First-principles data

Formula	Space group	Case	Theory	Remark	Result
cubic RuSi	Pm-3m, no. 221	yttrium substituting for silicon	r²SCAN	-	Bader charge of Y 1.45 e; magnetic moment of Y 0 μB; relaxation volume 11.5 Å³; shortest Y-Ru distance 2.66 Å; shortest Y-Si distance 2.95 Å
hydroxylated bixbyite Y2O3(111) substrate with 3.1 × 10¹⁴ bridging OH groups/cm²	-	surface Y atom (bonded to 5 O, and to Cl of the adsorbate; 1.2 Å below the adsorbate-free surface's top heavy atom) beside reacted MoO2Cl2 (split into ClMoO2 (on O and Y) and Cl (on Y)), coverage 0.52 × 10¹⁴ cm⁻²	r²SCAN on r²SCAN+rVV10 geometries	other products may be lower	Bader charge of Y (ground state) 2.18 e; Bader charge of Y (with the core hole, counting its charge) 2.49 e
baddeleyite (ZrO2)	-	pair made of fluorine substituting for oxygen and yttrium substituting for zirconium, charge 0, on the O site with 3 Zr at 2.05 to 2.16 Å, atom: Y with 6 O at 2.16 to 2.34 Å and 1 F at 2.24 Å, part of the defect	r²SCAN	-	Bader charge of Y (ground state) 2.25 e
tetragonal SnO	-	pair made of yttrium substituting for tin and yttrium substituting for tin, charge 0, atom: Y with 5 O at 2.10 to 2.26 Å, part of the defect	r²SCAN	-	Bader charge of Y (ground state) 2.17 e
interstitially incorporated Y in amorphous ZrB2	-	largest-void insertion with ionic relaxation, mean of the per-site values	r²SCAN	a learned potential made the glass	Bader charge of Y (at rest) 1.34 e; Bader volume of Y (at rest) 14.5 Å³; magnetic moment of Y (at rest) 0 μB; distance from Y to its nearest atom (at rest) 2.46 Å
wurtzite AlN	P63mc	Y on Al's site next to interstitial N, charge -3, atom: Y with 5 N at 2.13 to 2.40 Å, part of the defect	r²SCAN	-	Bader charge of Y (ground state) 1.93 e
cubic RuTi	Pm-3m, no. 221	vacancy-mediated yttrium diffusion, substitutional on the Ti site, paired with V_Ti	r²SCAN	-	Bader charge of Y (in the lowest state) 1.45 e; magnetic moment of Y (in the lowest state) 0 μB; relaxation volume (in the lowest state) 3.8 Å³; shortest Y-Ru distance (in the lowest state) 2.70 Å; shortest Y-Ti distance (in the lowest state) 3.12 Å
TiN(001)/m-ZrO2(010)/TiN(001) stack with 5.5 extra O atoms per nm²	-	added Y atom (bonded to 7 O at 2.14 to 2.48 Å; 2.9 Å into the monoclinic ZrO2(010) from the electrode's outer plane) at Y on Zr's site (2.9 Å into the monoclinic ZrO2(010) from the electrode's outer plane) in a stack	r²SCAN	one small model of the interface	Bader charge of Y (ground state) 2.25 e; gain of electrons on the atom with a core hole (in the bands within about 1 eV of the Fermi level) 0.17